DFT results

According to r²SCAN+rVV10, LaSe(100) on SrSn2As2(0001) has an interface separation energy of 0.566 J/m², a d_min (film–substrate) of 3.37 Å and a contact potential difference (CPD) of -1.48 eV.
At the r²SCAN+rVV10 level, NaBr(100) on hexagonal BN(0001) shows an interface separation energy of 0.232 J/m², a d_min (film–substrate) of 3.50 Å and an interface dipole of 0.225 eV.
According to r²SCAN+rVV10, RbBr(110) on SnO2(110), fit 2 has an interface separation energy of 0.764 J/m², a d_min (film–substrate) of 2.53 Å and an interface dipole of -2.75 eV.
According to r²SCAN+rVV10, Cu(111) on Sr4P2O(101), fit 3 (remark: this method failed a lab check: work of separation) has an interface separation energy of 1.58 J/m².
At the r²SCAN+rVV10 level, P4/mmm MnPt(101) on P4/mmm MnPd(101) shows an interface separation energy of 4.03 J/m², a d_min (film–substrate) of 2.68 Å and a contact potential difference (CPD) of 0.257 eV.
At the r²SCAN+rVV10 level, Al(100) on Fe3Si(100), fit 2 shows an interface separation energy of 4.45 J/m², a d_min (film–substrate) of 2.52 Å and a contact potential difference (CPD) of 0.00115 eV.
According to r²SCAN+rVV10, Ir(110) on LiZnN(110) (remark: this method failed a lab check: work of separation) has an interface separation energy of 2.96 J/m².
At the r²SCAN+rVV10 level, P42/mnm TiO2(100) on I41/a NbO2(100) shows an interface separation energy of 1.13 J/m², a d_min (film–substrate) of 1.97 Å and an interface dipole of 1.39 eV.
According to r²SCAN+rVV10, P-3m1 HfSe2(0001) on Fm-3m Ba2MgWO6(111) has an interface separation energy of 0.428 J/m², a d_min (film–substrate) of 2.64 Å and an interface dipole of 0.867 eV.
According to r²SCAN+rVV10, GaSb(100) on LaAsTe(101) has an interface separation energy of 0.569 J/m², a d_min (film–substrate) of 2.84 Å and an interface dipole of 0.762 eV.
According to r²SCAN+rVV10, TaAs2(100) on SrF2(111) (remark: this method failed a lab check: work of separation) has an interface separation energy of 0.658 J/m².
According to r²SCAN+rVV10, Cu2SiSe3(010) on Y3TaO7(100) has an interface separation energy of 0.977 J/m², a d_min (film–substrate) of 1.64 Å and an interface dipole of 2.27 eV.